{"formula": "tetragonal Cd3SnSe4", "sg": "P4/mmm, tetragonal", "case": "neutral antisite Se on the Cd sublattice (SeCd) (site 1 of 2), 32-atom cell", "xc": "BEEF-vdW", "average DOS within approximately ±0.4 eV of the Fermi level [states/eV per atom]": 0.139}
{"formula": "Cu2ZnSiS2Se2", "sg": "P1", "xc": "DFT-r2SCAN", "hole eff. mass (directional harmonic avg.) [m₀]": 0.477}
{"formula": "Ba2PtAs2", "sg": "C2/m", "case": "(010) surface, 6.4 Å film", "xc": "DFT-r2SCAN", "average DOS within approximately ±0.2 eV of the Fermi level [states/eV per atom]": 0.393}
{"formula": "AuAsTe", "sg": "Pnma", "xc": "N12-SX", "computed band gap [eV]": 0.0}
{"formula": "Zr3S2Se4", "case": "sheet", "xc": "DFT-PBEsol", "electron affinity (EA) [eV]": 5.2}
{"formula": "C15 YbIr2", "case": "Lu replacing Yb (LuYb), 1 in 8", "xc": "MACE-MPA-0 (machine-learned potential)", "substitution energy E_sub [eV]": -0.8}
{"formula": "Y3Co2", "case": "(0001) slab, about 12 Å thick", "xc": "HSEsol", "average DOS within approximately ±0.2 eV of the Fermi level [states/eV per atom]": 0.644}
{"formula": "cubic LiMgPdSn", "sg": "F-43m, cubic", "xc": "r²SCAN+rVV10", "remark": "doubtful: it includes the strain energy of another functional's geometry", "E_form [eV/atom]": -0.6}
{"formula": "monoclinic Ba2Zn3In2", "sg": "C2/m, monoclinic", "xc": "DFT-PBEsol", "lattice parameter a [Å]": 12.70, "cell length b [Å]": 4.568, "c-axis length [Å]": 7.148}
{"formula": "(110) tetragonal CdSiSb2 surface", "sg": "I-42d, tetragonal", "case": "9.0 Å film", "xc": "HISS", "ionization potential (IP) [eV]": 5.2}
{"formula": "LaRu2B2", "case": "(010) slab, about 9 Å thick", "xc": "DFT-r2SCAN", "E_vac − E_F [eV]": 3.9}
{"formula": "HfSnPt2S8", "sg": "P1", "case": "neutral S interstitial, 24-atom cell, from the pure elements", "xc": "rVV10", "E_f [eV]": 1.2}
{"formula": "TiVO4", "case": "(010) film, about 8 Å thick ({100} on the underlying tetragonal axes), with Se for the outermost O", "xc": "DFT-r2SCAN", "electron affinity (EA) [eV]": 4.8}
{"formula": "(110) tetragonal Sc4Ru3Si surface", "sg": "P4/mmm, tetragonal", "case": "4.6 Å film", "xc": "DFT-PBEsol", "average DOS within approximately ±0.2 eV of the Fermi level [states/eV per atom]": 0.954}
{"formula": "ScIn2GaN4", "sg": "C2/m", "case": "(010) surface, 6.4 Å film", "xc": "DFT-PBEsol", "electron affinity (EA) [eV]": 4.4}
{"formula": "tetragonal ScTi2Ru3", "sg": "P4/mmm, tetragonal", "xc": "r²SCAN+SOC", "average DOS within approximately ±0.4 eV of the Fermi level [states/eV per atom]": 0.370}
{"formula": "AuCu5Sn6", "sg": "R-3", "case": "(11-20) surface, 10.8 Å film", "xc": "DFT-HSE06", "remark": "doubtful: it includes the strain energy of another functional's geometry", "surface energy σ [J/m²]": 0.8}
{"formula": "monoclinic Lu3ScC2F4", "sg": "Cm, monoclinic", "xc": "DFT-PBEsol", "atomic volume [Å3/atom]": 13}
{"formula": "rhombohedral BiTlF6", "sg": "R-3, rhombohedral", "case": "Pb replacing Bi (PbBi), 1 in 4", "xc": "DFT-PBEsol", "remark": "doubtful: it relaxed to a cell whose proportions differ from the given one's by over 8%", "substitution energy E_sub [eV]": 1.7}
{"formula": "cubic Zr4Ag3Pd5Sn4", "sg": "P-43m, cubic", "xc": "DFT-HSE06", "computed band gap [eV]": 0.0}
{"formula": "HfSnPtS6", "case": "isolated sheet", "xc": "HSE12", "computed maximum gap around the Fermi energy [eV]": 2.841, "computed HOMO-LUMO energy gap ΔE_HL [eV]": 2.841}
{"formula": "Eu2CN2Cl2", "sg": "C2/m", "case": "(100) surface, 9.4 Å film", "xc": "HSE12", "maximum site-projected spin moment [μ_B]": 6.870}
{"formula": "SrPt2GaAl", "sg": "I-4m2", "case": "(100) surface, 10.5 Å film", "xc": "DFT-r2SCAN", "surface energy σ [J/m²]": 1.1}
{"formula": "(10-11) rhombohedral Zr6Mn7 surface", "sg": "R-3m, rhombohedral", "case": "8.4 Å film", "xc": "HISS", "remark": "doubtful: the cells may be in different spin or electronic states, so their differences needn't come from the stated change", "magnetization M [Bohr magnetons per atom]": 1.4}